Simulation summary

Crystal  Functional  Remark  Result
Cu(100) with a Bi3Se4(0001) overlayer, lattice match 4  r2SCAN+rVV10  -  work of interfacial separation 1.57 J m⁻²; shortest nearest-neighbor distance across the interface 2.38 Å; ΔΦ (Bi3Se4 relative to Cu) -0.224 eV
Ni(001) bonded to Ca-terminated CaZrO3(010)  r2SCAN+rVV10  this method failed a lab check: a work of adhesion's change between two substrates  work of separation (WoS) 1.53 J m⁻²; W_adh (upper limit 2 × metal surface energy) 1.53 J m⁻²; wetting angle θ 118 deg
KLaS2(10-14) with an Ag(110) overlayer, lattice match 3  r2SCAN+rVV10  this method failed a lab check: work of separation  work of interfacial separation 1.04 J m⁻²
AlGaN2(100) [wurtzite (11-20)] with a WO3(001) overlayer  r2SCAN+rVV10  -  work of interfacial separation 0.893 J m⁻²; shortest nearest-neighbor distance across the interface 1.85 Å; interface dipole barrier 0.286 eV
P6222 NbGe2(10-10) on Fd-3m ScNi2(110)  r2SCAN+rVV10  -  work of interfacial separation 4.04 J m⁻²; shortest nearest-neighbor distance across the interface 2.28 Å; ΔΦ (NbGe2 relative to ScNi2) -0.438 eV
P213 RuSi(100) on R-3m BaGeF6(01-12)  r2SCAN+rVV10  -  work of interfacial separation 0.484 J m⁻²; shortest nearest-neighbor distance across the interface 1.93 Å; interface dipole barrier 0.649 eV
MgO2H2(0001) with a hexagonal MoS2(0001) overlayer  r2SCAN+rVV10  -  work of interfacial separation 0.318 J m⁻²; shortest nearest-neighbor distance across the interface 2.79 Å; interface dipole barrier 0.405 eV
Fm-3m Pt(110) on Pmc21 ScAlN2(110) [wurtzite (10-10)]  r2SCAN+rVV10  this method failed a lab check: work of separation  work of interfacial separation 3.06 J m⁻²